Compound	Symmetry	Case	Theory	Remark	Result
cubic nickel monoaluminide	Pm-3m, cubic	vacancy-assisted Be migration, Ni-substitutional, in a pair with V_Ni, rich limits at Δμi = 0 or zero vacancy formation energy, whichever is reached first, without other compounds	r²SCAN	this method missed its lab check; an upper bound; diffusion in real samples may be far faster	activation energy for diffusion including vacancy formation in the nickel-rich limit 3.65 eV; activation energy for diffusion including vacancy formation in the aluminum-rich limit 2.59 eV
amorphous-phase TiO2	-	reaction Ti-O + CH3OH → Ti-OCH3 + H-O of one molecule with one Ti-O bond, one bond selected for low ETS, r = 2.08 Å, CN(attacked Ti) = 5 O, CN(leaving O) = 2 Ti, θ(Ti–O–Ti) = 143°	transition-state theory on r2SCAN+rVV10	not checked against measurements; a learned potential made the glass; other bonds change too; the attacked bond doesn't fully break; no tunnelling or back reaction	decadic logarithm of the kinetic prefactor in s⁻¹ with the zero-point vibrational term at 25 °C 14.9; decadic logarithm of the kinetic prefactor in s⁻¹ with the zero-point vibrational term at 400 °C 13.7; decadic logarithm of the kinetic prefactor in s⁻¹ with the zero-point vibrational term at 900 °C 13.3
reaction Rh(acac)(CO)2(g) + 3 HCOOH(g) → Rh(s) + 10 CO(g) + 13/2 H2(g)	-	acac: acetylacetonate	CCSD(T) with measured sublimation enthalpies	-	reaction enthalpy ΔH at T = 298 K 6.76 eV
SiO2 on Si0.75Ge0.25(001) strained to Si	-	Si atom (bonded to 4 O at 1.60 to 1.65 Å; 4.8 Å from the defect's centre; 3.0 Å into the amorphous SiO2 from the interface) at interstitial H (charge +1; 4.8 Å into the amorphous SiO2 from the interface) in a stack	HSE06	one small model of the interface; the alloy is an ordered stand-in	ground-state Si partial charge from intrinsic atomic orbitals 1.84 e
reaction TiCpCl3* → Ti(cyclo[CCHCHCHCH])Cl3* + H* on Al-terminated Al3Ti(110) precovered with 17.1 H per nm²	-	surface cell area 1.4 nm²	r2SCAN+rVV10//rev-vdW-DF2	the same calculation in rev-vdW-DF2 missed its lab check on clean surfaces' barriers; the surface itself rearranges; the layer rearranges into a higher form than its reference, and a lower one may exist; the search may have missed a lower arrangement of the layer; any barrier to entering the layer is left out	transition-state energy referenced to the vapor-phase reactant -0.06 eV
cubic ruthenium monosilicide	Pm-3m, cubic	vacancy-assisted Be migration, replacing silicon, with a silicon-site vacancy as its partner	RPBE on r2SCAN geometries	not checked against measurements; activation energies built on it missed their lab check	migration energy for three-dimensional diffusion 1.87 eV; maximum saddle-point energy of the dopant-moving jumps, with the lowest dopant–vacancy pair as zero 1.26 eV
Al-N bond oxidation in an aqueous medium with H2O2 as the oxidizing agent (AlN represented by an Al(OH)2(H2O)-NH2 cluster)	-	explicit solvation by 3 extra waters, 1 molar etchant, oxidation in more than one elementary step	ωB97M-V/C-PCM//B3LYP-D4	this method missed its lab check; probably too high, as this functional overestimates saddles with a long O-O bond; the metal has fewer neighbors than in many solids, so may react far more easily than its film; the metal may hold too few waters; ωB97M-V's barriers on metals are below measured ones	free energy of activation ΔG_act (25 °C, max. rise from reactants or any prior minimum) 140.2 kJ mol⁻¹; log10 of the per-bond transition state theory rate in s⁻¹ at 25 °C in 1 M etchant -11.8
CH3OH* + Cl* → CH3O* + HCl* on Mo(110) predosed to 8.9 Cl per nm²	-	surface cell area 1.12 nm²	RPBE//rev-vdW-DF2	the saddle has no imaginary mode on a rigid slab	activation barrier with respect to the separately adsorbed reactants 1.22 eV
gas-phase dissociative electron attachment e⁻ + Ru(CO)(tBu-dad) → Ru(CO)⁻ + tBu-dad	-	tBu-dad: 1,4-di-tert-butyl-1,4-diazabutadiene	r2SCAN-D4//ωB97X-D3(BJ)	not checked against measurements; a ground state's spin is unsure	thermochemical threshold at 0 K 1.85 eV
4H-SiC	P63mc	Cl on C's site next to P on Si's site, in its lowest form at each charge	HSE06	its two charges lie on unlike sites or axes; not checked against measurements	defect level E(+2/+1) − Ev, hydrostatic strain with ΔV/V₀ = -1.5% 2.314 eV; defect level E(+2/+1) − Ev, hydrostatic strain with ΔV/V₀ = +1.5% 2.273 eV; CTL (+2/+1) referenced to the valence band edge, -2% in-plane biaxial strain on (001) 2.058 eV; CTL (+2/+1) from the valence band edge at -1% strain, [100] uniaxial loading, most favourable orientation 2.223 eV; CTL (+2/+1) from the valence band edge at +1% strain, [100] uniaxial loading, most favourable orientation 2.296 eV
SiO2 on 3C-SiC(001)	-	mean line of the regular O atoms inside the amorphous SiO2 in a stack	PBEsol on HSE06 geometries	one small model of the interface	RMS deviation of per-atom initial-state O 1s shifts from their mean 0.16 eV
(1,5-cyclooctadiene)(ethylcyclopentadienyl)iridium adsorbed on bare Ir(111)	-	coverage 0.63 × 10¹⁴ cm⁻², molecular state	rev-vdW-DF2	the same calculation in r2SCAN+rVV10 missed its lab check; partly dissociated, with a bond stretched by over 18%	adsorption energy, defined as E(adsorbate/surface) − E(surface) − E(free adsorbate) -1.42 eV